Simulation summary

| compound | space group | system | theory | density of states within about 0.4 eV of the Fermi level [states/eV per atom] |
|---|---|---|---|---|
| Zr2RuGa3 | P63/mmc | neutral Zr vacancy, 36-atom cell | r2SCAN meta-GGA | 0.556 |